amorphous In-Ga-Zn oxide (In:Ga:Zn = 5:1:3), O atom (of a hydroxyl; neighbours Zn at 2.25 Å (which has 5 O), In at 2.33 Å (6 O), In at 2.48 Å (5 O); H at 0.969 Å; 0.97 Å from the defect) at interstitial H (charge +1; as a hydroxyl; nearest metals Zn at 2.6 Å, In at 2.8 Å, Zn at 2.8 Å, In at 2.9 Å and Ga at 3.0 Å), 1 eV broadening, energy scale calibrated to ZnO's measured peak by r²SCAN with a full core hole (remark: such values missed their lab check; a learned potential made the glass; includes a lasting rearrangement of the glass) → O K-edge absorption onset at a cross section of 0.25 Mb 532.78 eV, normalized first moment of the O K-edge XAS spectrum over 528–548 eV 538.97 eV, O K-edge XAS peak position (1st of 3 peaks) 534.7 eV, position of the 2nd of 3 oxygen K-edge absorption peaks 538.1 eV, O K-edge absorption peak energy (3rd of 3 peaks) 544.1 eV
amorphous InGaZnO4 (cooled at 270 K/ps), O atom (of a hydroxyl; neighbours Ga at 2.02 Å (which has 5 O), Zn at 2.07 Å (5 O), In at 2.23 Å (5 O); H at 0.974 Å; 0.97 Å from the defect) at interstitial H (charge +1; as a hydroxyl; nearest metals Zn at 2.6 Å, Ga at 2.7 Å, In at 2.7 Å, Zn at 2.7 Å and Zn at 2.8 Å), 1 eV broadening, energy scale calibrated to ZnO's measured peak by r²SCAN with half a core hole (remark: such values missed their lab check; a learned potential made the glass) → O K-edge absorption onset at a cross section of 0.25 Mb 533.91 eV, normalized first moment of the O K-edge XAS spectrum over 528–548 eV 540.41 eV, O K-edge XAS peak position (1st of 2 peaks) 540.2 eV, position of the 2nd of 2 oxygen K-edge absorption peaks 546.6 eV
amorphous oxide with a metal composition of In:Ga:Zn = 10:1:1, O atom (neighbours In at 2.13 Å (which has 5 O), In at 2.16 Å (5 O), In at 2.28 Å (6 O), In at 2.42 Å (5 O); 2.72 Å from the defect) at an O vacancy (charge 0; the missing O was bonded to 4 In; nearest metals In at 1.9 Å, In at 2.1 Å, In at 2.3 Å, In at 2.3 Å and In at 3.4 Å), spectrum broadened by 1 eV, photon energies calibrated using the experimental ZnO peak by r²SCAN with a full core hole (remark: such values missed their lab check; a learned potential made the glass) → O K-edge absorption onset at a cross section of 0.25 Mb 530.96 eV, normalized first moment of the O K-edge XAS spectrum over 528–548 eV 538.02 eV, O K-edge XAS peak position (1st of 3 peaks) 532.1 eV, position of the 2nd of 3 oxygen K-edge absorption peaks 538.6 eV, O K-edge absorption peak energy (3rd of 3 peaks) 545.9 eV
amorphous oxide with a metal composition of In:Ga:Zn = 2:1:2, O atom (neighbours Zn at 2.10 Å (which has 6 O), In at 2.11 Å (6 O), In at 2.20 Å (5 O), In at 2.28 Å (6 O)), quenched, defect-free, sample ID 4, 1 eV broadening applied, energy calibrant: measured ZnO peak by r²SCAN with half a core hole (remark: such values missed their lab check; a learned potential made the glass) → O K-edge absorption onset at a cross section of 0.25 Mb 531.17 eV, normalized first moment of the O K-edge XAS spectrum over 528–548 eV 538.34 eV, O K-edge XAS peak position (1st of 5 peaks) 532.7 eV, position of the 2nd of 5 oxygen K-edge absorption peaks 535.0 eV, O K-edge absorption peak energy (3rd of 5 peaks) 537.1 eV, location of the 4th of 5 maxima in the O K-edge absorption cross-section 539.3 eV
amorphous oxide with a metal composition of In:Ga:Zn = 3:1:2, O atom (neighbours In at 2.03 Å (which has 5 O), In at 2.05 Å (6 O), In at 2.08 Å (6 O)), quenched, defect-free, sample ID 3, 1 eV broadening applied, energy calibrant: measured ZnO peak by r²SCAN with a full core hole (remark: such values missed their lab check; a learned potential made the glass) → O K-edge absorption onset at a cross section of 0.25 Mb 531.74 eV, normalized first moment of the O K-edge XAS spectrum over 528–548 eV 538.44 eV, O K-edge XAS peak position (1st of 3 peaks) 533.7 eV, position of the 2nd of 3 oxygen K-edge absorption peaks 539.2 eV, O K-edge absorption peak energy (3rd of 3 peaks) 544.8 eV
In-Ga-O in the amorphous phase (In:Ga at. ratio 3:1), O atom (neighbours In at 2.07 Å (which has 6 O), In at 2.07 Å (5 O), In at 2.11 Å (6 O)), quenched, defect-free, sample ID 4, 1 eV broadening applied, energy calibrant: measured ZnO peak by r²SCAN with a full core hole (remark: such values missed their lab check; a learned potential made the glass) → O K-edge absorption onset at a cross section of 0.25 Mb 531.57 eV, normalized first moment of the O K-edge XAS spectrum over 528–548 eV 538.26 eV, O K-edge XAS peak position (1st of 2 peaks) 533.6 eV, position of the 2nd of 2 oxygen K-edge absorption peaks 538.5 eV
amorphous oxide with a metal composition of In:Ga:Zn = 1:1:4, hydroxyl's O at interstitial H (charge +1) by r²SCAN with a full core hole (remark: such values missed their lab check; a learned potential made the glass; some sites include a lasting rearrangement of the glass) → photon energy at which the O K-edge absorption cross-section rises to 0.25 Mb (mean of the 3 sites where the absorber is bonded to 3 Zn, 1 eV broadening, calibrated on the experimental ZnO peak) 533.70 eV, normalized first moment of the O K-edge absorption spectrum over 528–548 eV (1 eV broadening, calibrated to the measured ZnO peak, 15-site average) 539.48 eV, O K-edge XANES centroid energy (min. of 15 sites, range 528–548 eV, broadening 1 eV, calibrated to the expt. ZnO peak) 539.23 eV, centre of gravity of the oxygen K-edge X-ray absorption from 528 to 548 eV, with 1 eV broadening and the energy scale set by the measured ZnO peak, largest of 15 site values 539.84 eV, site-to-site scatter of the normalized first moment of the O K-edge absorption spectrum (1σ, 15 sites) 0.19 eV, average centre of mass of the K-edge X-ray absorption spectra of the 3 oxygen atoms bound to 1 Ga and 2 Zn, taken between 528 and 548 eV with 1 eV broadening on an energy axis calibrated to the measured ZnO peak 539.64 eV
amorphous oxide with a metal composition of In:Ga:Zn = 2:1:1, O atom (neighbours Zn at 1.96 Å (which has 4 O), In at 2.10 Å (6 O), In at 2.12 Å (5 O), In at 2.30 Å (6 O)), quenched, defect-free, sample ID 4, 1 eV broadening applied, energy calibrant: measured ZnO peak by r²SCAN with a full core hole (remark: such values missed their lab check; a learned potential made the glass) → O K-edge absorption onset at a cross section of 0.25 Mb 531.87 eV, normalized first moment of the O K-edge XAS spectrum over 528–548 eV 538.59 eV, O K-edge XAS peak position (1st of 2 peaks) 533.4 eV, position of the 2nd of 2 oxygen K-edge absorption peaks 537.6 eV
amorphous In-Ga-Zn oxide (In:Ga:Zn = 1:3:6), O atom (of a hydroxyl; neighbours Zn at 1.94 Å (which has 4 O), Zn at 2.03 Å (5 O), Zn at 2.07 Å (4 O); H at 1.020 Å; 1.02 Å from the defect) at interstitial H (charge +1; as a hydroxyl; nearest metals Zn at 2.2 Å, Zn at 2.4 Å, Zn at 2.4 Å, Ga at 2.6 Å and Zn at 2.8 Å), 1 eV broadening, energy scale calibrated to ZnO's measured peak by LAK with a full core hole on r²SCAN geometries (remark: such values missed their lab check; a learned potential made the glass; includes a lasting rearrangement of the glass) → O K-edge absorption onset at a cross section of 0.25 Mb 533.80 eV, normalized first moment of the O K-edge XAS spectrum over 528–548 eV 539.61 eV, energy of the absorption maximum in the single-peaked O K-edge spectrum 539.3 eV
amorphous oxide with a metal composition of In:Ga:Zn = 1:3:2, O atom (neighbours Ga at 1.86 Å (which has 4 O), Zn at 2.09 Å (4 O), In at 2.13 Å (5 O), In at 2.39 Å (6 O)), quenched, defect-free, sample ID 2, 1 eV broadening applied, energy calibrant: measured ZnO peak by r²SCAN with half a core hole (remark: such values missed their lab check; a learned potential made the glass) → O K-edge absorption onset at a cross section of 0.25 Mb 532.19 eV, normalized first moment of the O K-edge XAS spectrum over 528–548 eV 538.75 eV, O K-edge XAS peak position (1st of 2 peaks) 534.2 eV, position of the 2nd of 2 oxygen K-edge absorption peaks 536.8 eV
In-Ga-O in the amorphous phase (In:Ga at. ratio 1:1), O atom (neighbours Ga at 1.89 Å (which has 5 O), In at 2.02 Å (6 O), In at 2.19 Å (5 O)), quenched, defect-free, sample ID 1, 1 eV broadening applied, energy calibrant: measured ZnO peak by r²SCAN with a full core hole (remark: such values missed their lab check; a learned potential made the glass) → O K-edge absorption onset at a cross section of 0.25 Mb 531.41 eV, normalized first moment of the O K-edge XAS spectrum over 528–548 eV 538.67 eV, O K-edge XAS peak position (1st of 3 peaks) 533.1 eV, position of the 2nd of 3 oxygen K-edge absorption peaks 540.2 eV, O K-edge absorption peak energy (3rd of 3 peaks) 542.5 eV
Ga₂O₃ in the amorphous state, O atom (neighbours Ga at 1.84 Å (which has 4 O), Ga at 1.86 Å (4 O), Ga at 2.03 Å (5 O)), quenched, defect-free, sample ID 1, 1 eV broadening applied, energy calibrant: measured ZnO peak by r²SCAN with half a core hole (remark: such values missed their lab check; a learned potential made the glass) → O K-edge absorption onset at a cross section of 0.25 Mb 532.86 eV, normalized first moment of the O K-edge XAS spectrum over 528–548 eV 539.34 eV, O K-edge XAS peak position (1st of 3 peaks) 536.8 eV, position of the 2nd of 3 oxygen K-edge absorption peaks 539.9 eV, O K-edge absorption peak energy (3rd of 3 peaks) 545.7 eV